Calculated properties

According to r2SCAN+rVV10, a top Zr atom (originally bonded to 6 F) carrying 1 I (the surface has 1 F fewer) on amorphous ZrF4 (1.39 nm² cell) (remark: one site of one small amorphous model) has a Bader charge of the Zr atom of 2.70 e, an outward displacement of the Zr atom of 0.00 Å, a length of the Zr atom's shortest bond to the surface of 2.02 Å and a number of the Zr atom's remaining bonds to the surface of 5. At the r2SCAN+rVV10 level, Zr on Sb's site in stibnite Sb2S3 (Pnma) (on the 4c site with 5 S neighbours at a mean 2.70 Å) shows a Bader charge of the Zr atom (defect charge +1) of 2.18 e and a Bader charge of the Zr atom (defect charge -1) of 2.15 e.